Simulation summary

compound, space group, case, functional, result
monoclinic Ba2O8Pb3, C2/m, "temperature: 900, bands: hse06, carriers: electrons, doping: 19", "AMSET without the carriers' screening of phonons (r2SCAN's bands fitted to HSE06's, with spin-orbit coupling)", mobility of electrons at 900 K by AMSET 8 cm²/(V s); mobility of electrons at 900 K by AMSET along the second-best axis 8 cm²/(V s); share of polar phonons in the pure crystal's scattering of electrons at 900 K 98 %; rate at which polar phonons scatter electrons in the pure crystal at 900 K 479.9 per ps; mobility with 10¹⁹ electrons per cm³ at 900 K by AMSET 7 cm²/(V s); conductivity with 10¹⁹ electrons per cm³ at 900 K by AMSET 12 S/cm
CsCu3O2, P-3m1, "temperature: 900, bands: hse06, carriers: electrons, doping: 19", "AMSET without the carriers' screening of phonons (r2SCAN's bands fitted to HSE06's, with spin-orbit coupling)", mobility of electrons at 900 K by AMSET 2 cm²/(V s); mobility of electrons at 900 K by AMSET along the second-best axis 2 cm²/(V s); share of polar phonons in the pure crystal's scattering of electrons at 900 K 98 %; rate at which polar phonons scatter electrons in the pure crystal at 900 K 809.5 per ps; mobility with 10¹⁹ electrons per cm³ at 900 K by AMSET 2 cm²/(V s); conductivity with 10¹⁹ electrons per cm³ at 900 K by AMSET 3 S/cm
monoclinic SSe2, C2, -, "AMSET without the carriers' screening of phonons (r2SCAN's bands fitted to HSE06's, with spin-orbit coupling)", mobility of electrons at 900 K by AMSET 4 cm²/(V s); peak power factor with electrons at 900 K by AMSET 5.8 μW/(cm K²); Seebeck coefficient with 10¹⁹ electrons per cm³ at 900 K by AMSET -496 μV/K; peak figure of merit with electrons at 900 K for an assumed lattice 0.42; mobility of electrons at 900 K by AMSET along the second-best axis 3 cm²/(V s); rate at which polar phonons scatter electrons in the pure crystal at 900 K 75.2 per ps
rock-salt SrTe, Fm-3m, -, "AMSET without the carriers' screening of phonons (r2SCAN's bands fitted to HSE06's, with spin-orbit coupling)", mobility of electrons at 900 K by AMSET 12 cm²/(V s); peak power factor with electrons at 900 K by AMSET 13.3 μW/(cm K²); Seebeck coefficient with 10¹⁹ electrons per cm³ at 900 K by AMSET -430 μV/K; peak figure of merit with electrons at 900 K for an assumed lattice 0.71; mobility of electrons at 900 K by AMSET along the second-best axis 12 cm²/(V s); rate at which polar phonons scatter electrons in the pure crystal at 900 K 374.3 per ps
monoclinic AsTe2, P2_1/c, "temperature: 900, bands: hse06, carriers: electrons, doping: 19", "AMSET without the carriers' screening of phonons (r2SCAN's bands fitted to HSE06's, with spin-orbit coupling)", mobility of electrons at 900 K by AMSET 11 cm²/(V s); mobility of electrons at 900 K by AMSET along the second-best axis 13 cm²/(V s); share of polar phonons in the pure crystal's scattering of electrons at 900 K 86 %; rate at which polar phonons scatter electrons in the pure crystal at 900 K 139.2 per ps; mobility with 10¹⁹ electrons per cm³ at 900 K by AMSET 10 cm²/(V s); conductivity with 10¹⁹ electrons per cm³ at 900 K by AMSET 16 S/cm
V2O5, Cc, "temperature: 900, bands: hse06, carriers: electrons, doping: 19", "AMSET without the carriers' screening of phonons (r2SCAN's bands fitted to HSE06's, with spin-orbit coupling)", mobility of electrons at 900 K by AMSET 2 cm²/(V s); mobility of electrons at 900 K by AMSET along the second-best axis 1 cm²/(V s); share of polar phonons in the pure crystal's scattering of electrons at 900 K 98 %; rate at which polar phonons scatter electrons in the pure crystal at 900 K 583.9 per ps; mobility with 10¹⁹ electrons per cm³ at 900 K by AMSET 2 cm²/(V s); conductivity with 10¹⁹ electrons per cm³ at 900 K by AMSET 2 S/cm
orthorhombic ordered Hg0.5Zn0.5Se, Pna2_1, "temperature: 900, bands: hse06, carriers: electrons, doping: 19", "AMSET without the carriers' screening of phonons (r2SCAN's bands fitted to HSE06's, with spin-orbit coupling)", mobility of electrons at 900 K by AMSET 129 cm²/(V s); mobility of electrons at 900 K by AMSET along the second-best axis 127 cm²/(V s); share of polar phonons in the pure crystal's scattering of electrons at 900 K 96 %; rate at which polar phonons scatter electrons in the pure crystal at 900 K 120.5 per ps; mobility with 10¹⁹ electrons per cm³ at 900 K by AMSET 103 cm²/(V s); conductivity with 10¹⁹ electrons per cm³ at 900 K by AMSET 166 S/cm
orthorhombic Se4Sn2Zr, Pbam, "temperature: 900, bands: hse06, carriers: electrons, doping: 19", "AMSET without the carriers' screening of phonons (r2SCAN's bands fitted to HSE06's, with spin-orbit coupling)", mobility of electrons at 900 K by AMSET 5 cm²/(V s); mobility of electrons at 900 K by AMSET along the second-best axis 0.0 cm²/(V s); share of polar phonons in the pure crystal's scattering of electrons at 900 K 93 %; rate at which polar phonons scatter electrons in the pure crystal at 900 K 403.3 per ps; mobility with 10¹⁹ electrons per cm³ at 900 K by AMSET 5 cm²/(V s); conductivity with 10¹⁹ electrons per cm³ at 900 K by AMSET 8 S/cm
In6MoO12, R-3, "temperature: 900, bands: hse06, carriers: electrons, doping: 19", "AMSET without the carriers' screening of phonons (r2SCAN's bands fitted to HSE06's, with spin-orbit coupling)", mobility of electrons at 900 K by AMSET 0.0 cm²/(V s); mobility of electrons at 900 K by AMSET along the second-best axis 0.0 cm²/(V s); share of polar phonons in the pure crystal's scattering of electrons at 900 K 98 %; rate at which polar phonons scatter electrons in the pure crystal at 900 K 1284.0 per ps; mobility with 10¹⁹ electrons per cm³ at 900 K by AMSET 0.0 cm²/(V s); conductivity with 10¹⁹ electrons per cm³ at 900 K by AMSET 0.00 S/cm
2H-WTe2, P63/mmc, "temperature: 900, bands: hse06, carriers: electrons, doping: 19", "AMSET without the carriers' screening of phonons (r2SCAN's bands fitted to HSE06's, with spin-orbit coupling)", mobility of electrons at 900 K by AMSET 124 cm²/(V s); mobility of electrons at 900 K by AMSET along the second-best axis 159 cm²/(V s); share of polar phonons in the pure crystal's scattering of electrons at 900 K 68 %; rate at which polar phonons scatter electrons in the pure crystal at 900 K 15.9 per ps; mobility with 10¹⁹ electrons per cm³ at 900 K by AMSET 79 cm²/(V s); conductivity with 10¹⁹ electrons per cm³ at 900 K by AMSET 127 S/cm
tetragonal Ag2MgSnTe4, I-4, "temperature: 900, carriers: electrons, doping: 19", "AMSET, without screening, in r2SCAN with spin-orbit coupling", mobility of electrons at 900 K by AMSET 46 cm²/(V s); Seebeck coefficient with 10¹⁹ electrons per cm³ at 900 K by AMSET -338 μV/K; peak power factor with electrons at 900 K by AMSET 10.1 μW/(cm K²)
orthorhombic Bi2InNi3YZr2, Imm2, "temperature: 900, bands: hse06, carriers: electrons, doping: 19", "AMSET without the carriers' screening of phonons (r2SCAN's bands fitted to HSE06's, with spin-orbit coupling)", mobility of electrons at 900 K by AMSET 78 cm²/(V s); mobility of electrons at 900 K by AMSET along the second-best axis 76 cm²/(V s); share of polar phonons in the pure crystal's scattering of electrons at 900 K 97 %; rate at which polar phonons scatter electrons in the pure crystal at 900 K 39.7 per ps; mobility with 10¹⁹ electrons per cm³ at 900 K by AMSET 74 cm²/(V s); conductivity with 10¹⁹ electrons per cm³ at 900 K by AMSET 459 S/cm
cubic BiISr2, Fd-3m, "temperature: 900, bands: hse06, carriers: electrons, doping: 19", "AMSET without the carriers' screening of phonons (r2SCAN's bands fitted to HSE06's, with spin-orbit coupling)", mobility of electrons at 900 K by AMSET 11 cm²/(V s); mobility of electrons at 900 K by AMSET along the second-best axis 11 cm²/(V s); share of polar phonons in the pure crystal's scattering of electrons at 900 K 97 %; rate at which polar phonons scatter electrons in the pure crystal at 900 K 362.7 per ps; mobility with 10¹⁹ electrons per cm³ at 900 K by AMSET 10 cm²/(V s); conductivity with 10¹⁹ electrons per cm³ at 900 K by AMSET 16 S/cm
trigonal BiGeInSnTe6, P-3, "temperature: 900, bands: hse06, carriers: electrons, doping: 19", "AMSET without the carriers' screening of phonons (r2SCAN's bands fitted to HSE06's, with spin-orbit coupling)", mobility of electrons at 900 K by AMSET 32 cm²/(V s); mobility of electrons at 900 K by AMSET along the second-best axis 37 cm²/(V s); share of polar phonons in the pure crystal's scattering of electrons at 900 K 96 %; rate at which polar phonons scatter electrons in the pure crystal at 900 K 130.7 per ps; mobility with 10¹⁹ electrons per cm³ at 900 K by AMSET 30 cm²/(V s); conductivity with 10¹⁹ electrons per cm³ at 900 K by AMSET 49 S/cm
tetragonal AgInSiTe4, I-4, "temperature: 900, carriers: electrons, doping: 19", "AMSET, without screening, in r2SCAN with spin-orbit coupling", mobility of electrons at 900 K by AMSET 18 cm²/(V s); Seebeck coefficient with 10¹⁹ electrons per cm³ at 900 K by AMSET -446 μV/K; peak power factor with electrons at 900 K by AMSET 15.5 μW/(cm K²)
zinc monoxide, -, -, "AMSET without the carriers' screening of phonons (r2SCAN's bands fitted to HSE06's, with spin-orbit coupling)", mobility of electrons at 900 K by AMSET 28 cm²/(V s); peak power factor with electrons at 900 K by AMSET 3.4 μW/(cm K²); Seebeck coefficient with 10¹⁹ electrons per cm³ at 900 K by AMSET -252 μV/K; peak figure of merit with electrons at 900 K for an assumed lattice 0.24; mobility of electrons at 900 K by AMSET along the second-best axis 28 cm²/(V s); rate at which polar phonons scatter electrons in the pure crystal at 900 K 210.7 per ps
monoclinic Cu2MoO4, C2/c, "temperature: 900, bands: hse06, carriers: electrons, doping: 19", "AMSET without the carriers' screening of phonons (r2SCAN's bands fitted to HSE06's, with spin-orbit coupling)", mobility of electrons at 900 K by AMSET 1 cm²/(V s); mobility of electrons at 900 K by AMSET along the second-best axis 1 cm²/(V s); share of polar phonons in the pure crystal's scattering of electrons at 900 K 87 %; rate at which polar phonons scatter electrons in the pure crystal at 900 K 310.9 per ps; mobility with 10¹⁹ electrons per cm³ at 900 K by AMSET 1 cm²/(V s); conductivity with 10¹⁹ electrons per cm³ at 900 K by AMSET 1 S/cm
monoclinic ordered NaIn0.5Al0.5Sn2, Cc, "temperature: 900, bands: hse06, carriers: electrons, doping: 19", "AMSET without the carriers' screening of phonons (r2SCAN's bands fitted to HSE06's, with spin-orbit coupling)", mobility of electrons at 900 K by AMSET 60 cm²/(V s); mobility of electrons at 900 K by AMSET along the second-best axis 59 cm²/(V s); share of polar phonons in the pure crystal's scattering of electrons at 900 K 92 %; rate at which polar phonons scatter electrons in the pure crystal at 900 K 61.0 per ps; mobility with 10¹⁹ electrons per cm³ at 900 K by AMSET 54 cm²/(V s); conductivity with 10¹⁹ electrons per cm³ at 900 K by AMSET 91 S/cm
orthorhombic In16O17, Amm2, -, "AMSET without the carriers' screening of phonons (r2SCAN's bands fitted to HSE06's, with spin-orbit coupling)", mobility of electrons at 900 K by AMSET 16 cm²/(V s); peak power factor with electrons at 900 K by AMSET 1.6 μW/(cm K²); Seebeck coefficient with 10¹⁹ electrons per cm³ at 900 K by AMSET -243 μV/K; peak figure of merit with electrons at 900 K for an assumed lattice 0.13; mobility of electrons at 900 K by AMSET along the second-best axis 18 cm²/(V s); rate at which polar phonons scatter electrons in the pure crystal at 900 K 230.9 per ps
rhombohedral CdI2Sb2, R-3m, "temperature: 900, bands: hse06, carriers: electrons, doping: 19", "AMSET without the carriers' screening of phonons (r2SCAN's bands fitted to HSE06's, with spin-orbit coupling)", mobility of electrons at 900 K by AMSET 15 cm²/(V s); mobility of electrons at 900 K by AMSET along the second-best axis 20 cm²/(V s); share of polar phonons in the pure crystal's scattering of electrons at 900 K 85 %; rate at which polar phonons scatter electrons in the pure crystal at 900 K 201.1 per ps; mobility with 10¹⁹ electrons per cm³ at 900 K by AMSET 13 cm²/(V s); conductivity with 10¹⁹ electrons per cm³ at 900 K by AMSET 22 S/cm
HgS, C2/c, "temperature: 900, bands: hse06, carriers: electrons, doping: 19", "AMSET without the carriers' screening of phonons (r2SCAN's bands fitted to HSE06's, with spin-orbit coupling)", mobility of electrons at 900 K by AMSET 8 cm²/(V s); mobility of electrons at 900 K by AMSET along the second-best axis 9 cm²/(V s); share of polar phonons in the pure crystal's scattering of electrons at 900 K 93 %; rate at which polar phonons scatter electrons in the pure crystal at 900 K 503.2 per ps; mobility with 10¹⁹ electrons per cm³ at 900 K by AMSET 8 cm²/(V s); conductivity with 10¹⁹ electrons per cm³ at 900 K by AMSET 13 S/cm
Cu4CdZnO8, I-4, "temperature: 900, bands: hse06, carriers: electrons, doping: 19", "AMSET without the carriers' screening of phonons (r2SCAN's bands fitted to HSE06's, with spin-orbit coupling)", mobility of electrons at 900 K by AMSET 3 cm²/(V s); mobility of electrons at 900 K by AMSET along the second-best axis 3 cm²/(V s); share of polar phonons in the pure crystal's scattering of electrons at 900 K 98 %; rate at which polar phonons scatter electrons in the pure crystal at 900 K 321.7 per ps; mobility with 10¹⁹ electrons per cm³ at 900 K by AMSET 3 cm²/(V s); conductivity with 10¹⁹ electrons per cm³ at 900 K by AMSET 4 S/cm
orthorhombic osmium disilicide, Cmce, "temperature: 900, bands: hse06, carriers: electrons, doping: 19", "AMSET without the carriers' screening of phonons (r2SCAN's bands fitted to HSE06's, with spin-orbit coupling)", mobility of electrons at 900 K by AMSET 36 cm²/(V s); mobility of electrons at 900 K by AMSET along the second-best axis 36 cm²/(V s); share of polar phonons in the pure crystal's scattering of electrons at 900 K 96 %; rate at which polar phonons scatter electrons in the pure crystal at 900 K 90.4 per ps; mobility with 10¹⁹ electrons per cm³ at 900 K by AMSET 34 cm²/(V s); conductivity with 10¹⁹ electrons per cm³ at 900 K by AMSET 54 S/cm
Ag2PdO3, P63cm, -, "AMSET without the carriers' screening of phonons (r2SCAN's bands fitted to HSE06's, with spin-orbit coupling)", mobility of electrons at 900 K by AMSET 33 cm²/(V s); peak power factor with electrons at 900 K by AMSET 35.2 μW/(cm K²); Seebeck coefficient with 10¹⁹ electrons per cm³ at 900 K by AMSET -452 μV/K; peak figure of merit with electrons at 900 K for an assumed lattice 1.47; mobility of electrons at 900 K by AMSET along the second-best axis 30 cm²/(V s); rate at which polar phonons scatter electrons in the pure crystal at 900 K 60.1 per ps
Mg2Sn2AsP3, C2, -, "AMSET without the carriers' screening of phonons (r2SCAN's bands fitted to HSE06's, with spin-orbit coupling)", mobility of electrons at 900 K by AMSET 110 cm²/(V s); peak power factor with electrons at 900 K by AMSET 30.9 μW/(cm K²); Seebeck coefficient with 10¹⁹ electrons per cm³ at 900 K by AMSET -286 μV/K; peak figure of merit with electrons at 900 K for an assumed lattice 0.73; mobility of electrons at 900 K by AMSET along the second-best axis 107 cm²/(V s); rate at which polar phonons scatter electrons in the pure crystal at 900 K 57.6 per ps
tetragonal GeO4Po, I4_1/a, "temperature: 900, bands: hse06, carriers: electrons, doping: 19", "AMSET without the carriers' screening of phonons (r2SCAN's bands fitted to HSE06's, with spin-orbit coupling)", mobility of electrons at 900 K by AMSET 1 cm²/(V s); mobility of electrons at 900 K by AMSET along the second-best axis 1 cm²/(V s); share of polar phonons in the pure crystal's scattering of electrons at 900 K 89 %; rate at which polar phonons scatter electrons in the pure crystal at 900 K 703.5 per ps; mobility with 10¹⁹ electrons per cm³ at 900 K by AMSET 1 cm²/(V s); conductivity with 10¹⁹ electrons per cm³ at 900 K by AMSET 2 S/cm
cubic Ag3Se4Ta, P-43m, "temperature: 900, carriers: electrons, doping: 19", "AMSET, without screening, in r2SCAN with spin-orbit coupling", mobility of electrons at 900 K by AMSET 4 cm²/(V s); Seebeck coefficient with 10¹⁹ electrons per cm³ at 900 K by AMSET -543 μV/K; peak power factor with electrons at 900 K by AMSET 7.1 μW/(cm K²)
triclinic LiMoO2, P-1, -, "AMSET without the carriers' screening of phonons (r2SCAN's bands fitted to HSE06's, with spin-orbit coupling)", mobility of electrons at 900 K by AMSET 3 cm²/(V s); peak power factor with electrons at 900 K by AMSET 13.3 μW/(cm K²); Seebeck coefficient with 10¹⁹ electrons per cm³ at 900 K by AMSET -581 μV/K; peak figure of merit with electrons at 900 K for an assumed lattice 0.88; mobility of electrons at 900 K by AMSET along the second-best axis 2 cm²/(V s); rate at which polar phonons scatter electrons in the pure crystal at 900 K 396.7 per ps
monoclinic Mo4O15Y2, P2_1/c, -, "AMSET without the carriers' screening of phonons (r2SCAN's bands fitted to HSE06's, with spin-orbit coupling)", mobility of electrons at 900 K by AMSET 0.0 cm²/(V s); peak power factor with electrons at 900 K by AMSET 0.1 μW/(cm K²); Seebeck coefficient with 10¹⁹ electrons per cm³ at 900 K by AMSET -534 μV/K; peak figure of merit with electrons at 900 K for an assumed lattice 0.01; mobility of electrons at 900 K by AMSET along the second-best axis 0.0 cm²/(V s); rate at which polar phonons scatter electrons in the pure crystal at 900 K 1512.5 per ps
tetragonal scheelite BiVO4, I41/a, "temperature: 900, bands: hse06, carriers: electrons, doping: 19", "AMSET without the carriers' screening of phonons (r2SCAN's bands fitted to HSE06's, with spin-orbit coupling)", mobility of electrons at 900 K by AMSET 1 cm²/(V s); mobility of electrons at 900 K by AMSET along the second-best axis 1 cm²/(V s); share of polar phonons in the pure crystal's scattering of electrons at 900 K 99 %; rate at which polar phonons scatter electrons in the pure crystal at 900 K 792.0 per ps; mobility with 10¹⁹ electrons per cm³ at 900 K by AMSET 1 cm²/(V s); conductivity with 10¹⁹ electrons per cm³ at 900 K by AMSET 1 S/cm
MoTeSe, P-3m1, "temperature: 900, bands: hse06, carriers: electrons, doping: 19", "AMSET without the carriers' screening of phonons (r2SCAN's bands fitted to HSE06's, with spin-orbit coupling)", mobility of electrons at 900 K by AMSET 92 cm²/(V s); mobility of electrons at 900 K by AMSET along the second-best axis 102 cm²/(V s); share of polar phonons in the pure crystal's scattering of electrons at 900 K 82 %; rate at which polar phonons scatter electrons in the pure crystal at 900 K 18.7 per ps; mobility with 10¹⁹ electrons per cm³ at 900 K by AMSET 57 cm²/(V s); conductivity with 10¹⁹ electrons per cm³ at 900 K by AMSET 92 S/cm
pyrite-type zinc diselenide, Pa-3, "temperature: 900, bands: hse06, carriers: electrons, doping: 19", "AMSET without the carriers' screening of phonons (r2SCAN's bands fitted to HSE06's, with spin-orbit coupling)", mobility of electrons at 900 K by AMSET 10 cm²/(V s); mobility of electrons at 900 K by AMSET along the second-best axis 10 cm²/(V s); share of polar phonons in the pure crystal's scattering of electrons at 900 K 93 %; rate at which polar phonons scatter electrons in the pure crystal at 900 K 259.3 per ps; mobility with 10¹⁹ electrons per cm³ at 900 K by AMSET 10 cm²/(V s); conductivity with 10¹⁹ electrons per cm³ at 900 K by AMSET 16 S/cm